Calculated properties

chalcopyrite CuGaTe2 [I-42d] (+3% uniaxial strain along [110], other dimensions held) was studied in DD-PBE0, where its computed VBM–CBM gap equals 0.72 eV. As measured, unstrained CuGaTe2 (chalcopyrite, I-42d) has a band gap of 1.24 eV.
Within rMS-RPBEl, palladium nickel phosphide (PdNiP) [P-62m, #189] is found to have a mean density of states in a window of roughly ±0.4 eV centred on E_F of 0.517 states/eV per atom.
Zn3S2Te [Imm2] was studied in HISS, where its computed smallest direct gap equals 2.617 eV.
beryllium silver titanium sulfide (BeAg2TiS4) [I-42m, #121] was studied in HSE, where its computed VBM–CBM gap equals 1.97 eV.